We ran DFT-PBEsol on La at the Sr position in SrGeP2 in I-42d, No. 122 (1 of 8 replaced) and found that its calculated largest spacing between adjacent energy levels near the Fermi level is 0.300 eV and its calculated E_gap (HOMO-LUMO) is 0.000 eV.
We ran HSE06@PBE on HfGeO4 in C2/c, No. 15 and found that its calculated largest spacing between adjacent energy levels near the Fermi level is 6.257 eV and its calculated E_gap (HOMO-LUMO) is 6.257 eV.
When Al5GaP2As4 in P3m1, No. 156 is calculated with DFT-HSE06, the calculated largest spacing between adjacent energy levels near the Fermi level is 2.018 eV and the calculated E_gap (HOMO-LUMO) is 2.018 eV.
When Cd5Zn3S6Te2 in R3m is calculated with DFT-HSE06, the calculated largest spacing between adjacent energy levels near the Fermi level is 0.310 eV and the calculated E_gap (HOMO-LUMO) is 0.310 eV.
When pseudobrookite-type TiAl2O5 is calculated with DFT-HSE06, the calculated largest spacing between adjacent energy levels near the Fermi level is 4.712 eV and the calculated E_gap (HOMO-LUMO) is 4.712 eV.
When Zn2Hg2OF6 in Fd-3m, No. 227 is calculated with DFT-HSE06, the calculated largest spacing between adjacent energy levels near the Fermi level is 2.568 eV and the calculated E_gap (HOMO-LUMO) is 2.568 eV.
When α-CdCs2I4 in P21/m, No. 11 is calculated with DD-r2SCANH, the calculated largest spacing between adjacent energy levels near the Fermi level is 5.206 eV and the calculated E_gap (HOMO-LUMO) is 5.206 eV.
Experiment gives NbLiO3 (R3c) an optical gap of 3.8 eV (single crystal, onset of fundamental absorption, approximate). We ran DFT-HSE06 on ilmenite-type NbLiO3 and found that its calculated largest spacing between adjacent energy levels near the Fermi level is 5.613 eV and its calculated E_gap (HOMO-LUMO) is 5.613 eV.
When a neutral Ba vacancy in Ba2UCu2S5 in C2/m (30-atom cell) is calculated with DFT-HSE06, the calculated largest spacing between adjacent energy levels near the Fermi level is 0.516 eV, the calculated E_gap (HOMO-LUMO) is 0.516 eV, the total magnetization of the cell is 4 μ_B and the maximum spin magnetic moment on a single atom is 1.526 μ_B.
When Ba at the Rb position in KRbCl2 in Fm-3m, No. 225 (1 of 8 replaced) is calculated with DFT-r2SCAN, the calculated largest spacing between adjacent energy levels near the Fermi level is 5.612 eV and the calculated E_gap (HOMO-LUMO) is 0.000 eV.
We ran HSE12+SOC on In3Ga5P2Sb6 in Pmm2 and found that its calculated largest spacing between adjacent energy levels near the Fermi level is 0.405 eV and its calculated E_gap (HOMO-LUMO) is 0.405 eV.
As measured, undoped MgTe (β, wurtzite, P63mc) has a band gap of 3.49 eV (direct). We ran DFT-PBEsol on Cl at the Te position in wurtzite MgTe (1 of 18 replaced) and found that its calculated largest spacing between adjacent energy levels near the Fermi level is 1.994 eV and its calculated E_gap (HOMO-LUMO) is 0.000 eV.
When a neutral As vacancy (site 1 of 3) in GaAl5PAs5 in R3 (24-atom cell) is calculated with DD-RSH-CAM (remark: doubtful), the calculated largest spacing between adjacent energy levels near the Fermi level is 0.682 eV and the total magnetization of the cell is 1 μ_B.
We ran DFT-HSE06 on a neutral Hf-on-Zr antisite in Hf2ZrN4 in Cmcm (42-atom cell) and found that its calculated largest spacing between adjacent energy levels near the Fermi level is 0.729 eV and its calculated E_gap (HOMO-LUMO) is 0.729 eV.
When Zn5MgS3Se3 in Cm, No. 8 is calculated with TASK, the calculated largest spacing between adjacent energy levels near the Fermi level is 3.401 eV and the calculated E_gap (HOMO-LUMO) is 3.401 eV.
We ran HISS on SrNi4O8 in R-3m and found that its calculated largest spacing between adjacent energy levels near the Fermi level is 1.992 eV, its calculated E_gap (HOMO-LUMO) is 1.992 eV and its maximum spin magnetic moment on a single atom is 1.747 μ_B.